* rhombohedral Sn2ZnMgO6 (R3), +1.2% (0001) biaxial strain: PBE+D3 cell volume per atom 12.0 Å3/atom
* SnSi2 (I41/amd): r2SCAN meta-GGA cell volume per atom 19.9 Å3/atom